First-principles data

1. KNaLi2S2 in P4mm, Sr substituting for K, 1 in 4: r2SCAN substitution energy 0.7 eV
2. Ba₃ScIr₂O₉ in P3̄m1, Y_Ba (site 1 of 2), 1 out of 6: PBEsol (remark: doubtful) substitution energy -1.2 eV
3. Ca₅Pb₃ in P6₃/mcm, Ag_Pb, 1 out of 12: r2SCAN (remark: doubtful) substitution energy 0.9 eV
4. Sr3AlO4F in I4/mcm, Cd substituting for Al, 1 in 4: PBEsol (remark: doubtful: two programs disagree under PBEsol) substitution energy 7.4 eV
5. Y₄IrIn in F4̄3m, Ru_Ir, 1 out of 4: r2SCAN+rVV10 substitution energy 1.3 eV
6. LN in Pm, F_O (2-fold site), 1 out of 18: LDA (remark: doubtful: it includes the strain energy of another functional's geometry) substitution energy -0.6 eV
7. tetragonal lead titanium oxide, Ir_Pb, 1 out of 8: HSE06 (remark: doubtful: it includes the strain energy of another functional's geometry) substitution energy 3.4 eV
8. RbKAuAs in Ama2, Cd substituting for Au, 1 in 8: N12 (remark: doubtful: it includes the strain energy of another functional's geometry) substitution energy 1.2 eV
9. Zr₄InN₃ in P6₃/mmc, O_N (site 2 of 2), 1 out of 18: PBEsol substitution energy -1.0 eV
10. NbIr in Pmma, Mo_Nb (site 2 of 2), 1 out of 12: OFR2 (remark: doubtful: it includes the strain energy of another functional's geometry) substitution energy 0.4 eV
11. CdSe in Fm-3m, Ge substituting for Se, 1 in 16: TM (remark: doubtful: it includes the strain energy of another functional's geometry) substitution energy 3.1 eV
12. kesterite Cu₂ZnGeTe₄, Rh_Cu (site 2 of 2), 1 out of 8: MACE-MPA-0 (machine-learned potential) substitution energy 0.4 eV
13. Fe₂CoNi₉ in P4/mmm, Al_Co, 1 out of 4: r2SCAN substitution energy -1.7 eV
14. PdNiF₆ in R3̄, Co_Ni, 1 out of 4: SCAN+rVV10 (remark: doubtful: it includes the strain energy of another functional's geometry) substitution energy 0.0 eV
15. YIrSi₃ in I4mm, As_Si (5-fold site), 1 out of 15: LDA (remark: doubtful: it includes the strain energy of another functional's geometry) substitution energy 0.3 eV
16. PtPd₂Ni₅Si₄ in Pm, Ga_Si (next to 5 Ni, 2 Pd and 2 Pt), 1 out of 8: r2SCAN substitution energy 0.2 eV